1. Ti5Co4Pd [P4/mmm], neutral Co-site vacancy (V_Co) (site 1 of 2), 40-atom simulation cell, with respect to the elemental phases: r2SCAN meta-GGA (remark: doubtful: it includes the strain energy of another functional's geometry) defect formation energy 1.76 eV